{"formula": "IrPt2Cu3 intermetallic", "sg": "Pmmm, No. 47", "case": "in the CoPt2Cu3 lattice", "xc": "GGA-PBEsol", "bulk modulus [GPa]": 302}
{"formula": "BaPd2Zn intermetallic", "sg": "Pmmn, No. 59", "xc": "GGA-PBEsol", "bulk modulus [GPa]": 50}
{"formula": "InSb3STe5", "sg": "Cm", "xc": "rVV10", "bulk modulus [GPa]": 31}
{"formula": "In2BAl2P5", "sg": "I-4m2, No. 119", "xc": "GGA-PBEsol", "bulk modulus [GPa]": 86}
{"formula": "TiNAt", "sg": "Pmmn, No. 59", "case": "in the HfNAt lattice", "xc": "vdW-DF2", "bulk modulus [GPa]": 18}
{"formula": "potassium vanadium nitride KVN2", "sg": "Fd-3m, No. 227", "xc": "DFT-LDA", "bulk modulus [GPa]": 118}
{"formula": "Ba4BiTe2Br", "sg": "I4/mmm, No. 139", "xc": "HSE", "bulk modulus [GPa]": 26}
{"formula": "In2Al2B3N7", "sg": "Imm2, No. 44", "xc": "GGA-PBEsol", "bulk modulus [GPa]": 230}
{"formula": "strontium lanthanum lead oxide SrLa2PbO6", "sg": "R-3, No. 148", "xc": "SevenNet-l3i5 (machine-learned potential)", "bulk modulus [GPa]": 72}
{"formula": "MnTiCu intermetallic", "sg": "P4/nmm, No. 129", "xc": "PET-OMat-S (machine-learned potential)", "bulk modulus [GPa]": 109}
{"formula": "CaHgGe", "sg": "P63/mmc", "xc": "PET-OMat-S (machine-learned potential)", "bulk modulus [GPa]": 41}
{"formula": "Pd2AuCoSn4 intermetallic", "sg": "P-3m1, No. 164", "xc": "GGA-PBEsol", "bulk modulus [GPa]": 118}